Calculated properties

* reaction CuI* → Cu* + I* on Al-terminated θ-CuAl2(001) precovered with 19.2 H per nm², 1.46 nm² cell: RPBE//rev-vdW-DF2 (remark: the layer rearranges into a higher form than its reference, and a lower one may exist; no saddle was found on the path) barrier along the proposed path, relative to the adsorbed reactant 0.70 eV, energy of the highest point on the proposed reaction path with respect to the isolated adsorbed products 0.50 eV, E_max(proposed path) − E(gas-phase reactant) -1.72 eV, adsorbate-induced change in the proposed pathway's maximum energy with respect to the clean surface (gas reference) 0.41 eV
* the reaction Hf(HN(CH3)2)(N(CH3)2)2(NH2)* → Hf(N(CH3)2)2(NH2)* + HN(CH3)2* on Hf/N-terminated HfN(100): rev-vdW-DF2 (remark: this method missed its lab check; the barrier may be far too high, as the top wasn't joined to the reactant; no saddle, as the path falls straight to the products) barrier along the proposed path, relative to the adsorbed reactant 0.78 eV